Computed values

amorphous In-Ga-Zn oxide (In:Ga:Zn = 3:1:1), O atom (bonded to 2 In and 1 Ga; 2.79 Å from the defect) at interstitial H (charge -1; as H on metal; nearest metals In at 1.9 Å, In at 2.2 Å, Ga at 2.8 Å, Zn at 2.9 Å and In at 2.9 Å) by LAK on r²SCAN geometries (remark: such values missed their lab check; a learned potential made the glass; usually not the lowest form at this charge) => quadrupole coupling C_Q of ¹⁷O 5.30 MHz
F-43m ZnTe with [Cu_Zn] = 1.1×10²¹ cm⁻³ (6.25% of Zn sites), periodic array of neutral dopants, at the undoped r2SCAN+rVV10 lattice, no spin-orbit coupling by HSE06 on r²SCAN geometries (remark: this method missed its lab check) => rise of the absorption edge 0.316 eV, optical effective mass of the holes 0.536 m_e, unscreened plasma energy 1.69 eV
reaction C2H4* → 2 CH2* on Al/Cu-terminated η2-CuAl(001) (axes b < c < a) by harmonic transition-state theory on rev-vdW-DF2 (remark: this method missed its lab check on barriers; a much lower path may exist) => log10 of the forward rate constant in s⁻¹ (200 °C) -10.9, log10 of the forward rate constant in s⁻¹ (300 °C) -6.7, log10 of the forward rate constant in s⁻¹ (400 °C) -3.7, log10 of the backward rate constant in s⁻¹ (300 °C, per site at unit coverages) -4.2, log10 of the reaction probability per collision from the gas (300 °C) -11.7
monoclinic ZrO2 (space group P21/c), Nb on Zr's site next to a vacancy of O, charge +2, spin 1/2, on the O site with 3 Zr at a mean 2.09 Å, about C1 symmetry by DD-PBE0 on HSE06 geometries => net spin on all the Nb atoms 0.68 electrons, net spin on all the O atoms 0.23 electrons, net spin on all the Zr atoms 0.10 electrons